First-principles data

LAK on r²SCAN geometries predicts that an O atom (bonded to 4 In at 2.10 to 2.24 Å) in amorphous indium zinc oxide with an atomic In:Zn ratio of 5:1 (quenched, defect-free, sample ID 7) (remark: such values missed their lab check; a learned potential made the glass) has a ¹⁷O quadrupole coupling C_Q (eQV_zz/h) of -1.97 MHz.
RPBE//r²SCAN+rVV10 gives the etch step (*N)2(*NH)Si(NH2) + HBr(g) → (*N)2(*NH)SiBr + NH3(g) (HBr replacing NH2) on β-Si3N4(0001) with 6.0 NH2 and 6.0 NH per nm² (1.50 nm² cell) (remark: r2SCAN+rVV10 missed its lab check on barriers; a higher saddle may lie on the way; the saddle covers only a later part of the step) an activation energy from the adsorbed state of 1.94 eV.
LAK on r²SCAN geometries gives an O atom (bonded to 2 In and 2 Zn; 3.34 Å from the defect) at interstitial H (charge -1; as H on metal; nearest metals In at 2.0 Å, In at 2.1 Å, In at 2.8 Å, In at 3.0 Å and Zn at 3.0 Å) in amorphous indium zinc oxide with an atomic In:Zn ratio of 2:1 (remark: such values missed their lab check; a learned potential made the glass; usually not the lowest form at this charge; includes a lasting rearrangement of the glass) a ¹⁷O quadrupole coupling C_Q (eQV_zz/h) of 1.73 MHz.
LDA predicts that wurtzite ZnO with Na on 8.33% of the cation sites and Sc on 8.33% of the cation sites (stress-free, one quasi-random Zn40Na4Sc4O48 cell, uniform polarization reversal through the layered hexagonal structure) (remark: the same calculation in r2SCAN+rVV10 missed its lab check; real films switch at far lower fields) has a theoretical intrinsic coercivity from the steepest slope of the polarization-reversal path, forward of 11.4 MV/cm and an intrinsic coercive field for backward switching, from the steepest slope of the energy path of 9.3 MV/cm.
HSE gives C on O's site next to N on O's site in monoclinic ZrO2 in P21/c (charge +2, spin 1/2, on the O site with 3 Zr at a mean 2.09 Å and the O site with 3 Zr at a mean 2.09 Å, about C1 symmetry, nucleus: O with 4 Zr at 2.12 to 2.37 Å, 3.53 Å from the atom with the most spin) a p-projected spin magnetization within the atom's PAW sphere of 0.006 electrons.
HSE06 on r²SCAN+rVV10 geometries predicts that monoclinic Hf0.5Zr0.5O2 (P21/c) alloyed with Ba and Ta at 3.12% and 6.25% of the metal sites, respectively (unstressed, disorder represented by a single Zr15Hf14Ta2BaO64 quasirandom cell) (remark: not checked against measurements) has a highest occupied level relative to that of the polar Pca2_1 phase, aligned at the anions of 0.05 eV and a conduction band edge relative to that of the polar Pca21 phase, with levels aligned at the anions of 0.00 eV.
r²SCAN with HSE06 band edges gives Mo on Al's site in Ga7AlAs8 in F-43m (an ordered alloy) (remark: a charge may not be stable; such peaks were too low in GaN) an emission maximum assuming radiative hole capture by a center of charge 0 of 0.88 eV.
harmonic transition-state theory on optB88-vdW//rev-vdW-DF2 predicts that the reaction Rh(Me-amd)(CO)2* + O* → Rh(CH3NC(CH3)NCH2)(CO)2* + OH* on Rh(111) precovered with 10.2 O per nm² (1.57 nm² cell, Me-amd: N,N'-dimethylacetamidinate) (remark: the same calculation in rev-vdW-DF2 missed its lab check on clean surfaces' barriers; the barrier may be too high, as the path starts above the reactants' lowest state; may be too fast, as any rise to the separated fragments isn't counted) has a log10 of the forward rate constant in s⁻¹ at 200 °C, per site at unit coverages of 3.6, a log10 of the forward rate constant in s⁻¹ at 300 °C, per site at unit coverages of 5.6 and a log10 of the forward rate constant in s⁻¹ at 400 °C, per site at unit coverages of 7.0.
HISS gives aluminum substituting for indium near the interface of amorphous Al2O3 on amorphous In3GaZn2O8 (3.1 Å into the amorphous In3GaZn2O8 from interface 1, at a site bonded to 4 O, Fermi level at the VBM of amorphous In3GaZn2O8, against fcc Al and tetragonal In) (remark: one site in one model; includes a wider rearrangement of the stack; a hybrid's energy for a metal is a doubtful reference; not checked against measurements) a defect formation energy in charge state 0 of -3.89 eV.
rev-vdW-DF2 predicts that the band of the bend of OH bonded to two Al (the highest in wavenumber of 3 such; one mode per cell) at the reacting site after the step O-SiMe3* + TiCl4 → O-TiCl3* + SiMe3Cl (earlier: SiMe3(NMe2) binds at O-H and loses NMe2 as HNMe2) on hydroxylated α-Al2O3(0001), with 15.3 bridging OH per nm² (1.4 nm² cell) (remark: not checked against measurements; the product may have lower forms) has an IR intensity per cell with the field normal to the surface of 13 km/mol.
RPBE//rev-vdW-DF2 gives an adlayer of atomic Cu on Al/Cu-terminated θ-CuAl2(101) (in-plane cell area 1.41 nm²) (remark: not checked against measurements) an average formation energy per adsorbate at a coverage of 0.7 nm⁻², relative to bulk Cu of -0.13 eV.
LAK ΔSCF on r²SCAN geometries predicts that an O atom (of a hydroxyl; neighbours Zn at 1.91 Å (which has 4 O), Zn at 1.96 Å (4 O); H at 0.984 Å; 0.98 Å from the defect) at interstitial H (charge +1; as a hydroxyl; nearest metals Zn at 2.3 Å, Zn at 2.4 Å, Ga at 2.5 Å, Zn at 2.8 Å and Zn at 3.0 Å) in amorphous gallium zinc oxide with an atomic Ga:Zn ratio of 1:2 (remark: a learned potential made the glass; without the cell's charged background, about 0.2 eV higher per unit of positive charge) has a ΔBE(O 1s) relative to the O mean in the defect-free film of 0.71 eV.
r²SCAN+rVV10 gives one HF molecule on free-standing graphene with a four-atom hole (one C and its three neighbours) (saddle-point configuration for penetration) (remark: the spin state depends on the k-mesh) a total magnetic moment μ_tot (spin contribution) of 2 μ_B.
HSE06-D3(BJ)//r²SCAN+rVV10 with a CCSD(T) cluster correction predicts that the etch step (*Si)3Si(CH3) + HF(g) + HF(g) → (*Si)3SiF + CH4(g) + HF(g) (HF replacing CH3, with a second HF as the proton's relay) on CH3-passivated Si(111) with one CH3 per outermost Si atom (simulation cell of 1.15 nm²) (remark: not checked against measurements) has a coadsorption energy E_coads of both reactant molecules (negative = bound) of -0.41 eV, a ΔE (separated reactants → separated products) of -1.34 eV, an energy of reaction from infinitely separated reactants to surface-bound products prior to desorption of -1.75 eV and an E_des (both gaseous products together) of 0.41 eV.
DD-RSH-CAM predicts that Mn on Ga's site in GaAl7N8 in Cm (an ordered alloy) (remark: less sure for a partly filled d or f shell; a charge may not be stable; this method missed its lab check) has a transition level ε(3+/2+) measured from the VBM of 0.05 eV and a transition level ε(3+/2+) measured down from the CBM of 5.94 eV.
ωB97X-D3(BJ) gives the transition state of the gas-phase silylation NbI5 + SiH2Cl2 → Nb(SiHCl2)I4 + HI (singlet path) a r(H–I) for the bond being formed of 1.72 Å and a Mayer bond order of the forming H-I bond of 0.64.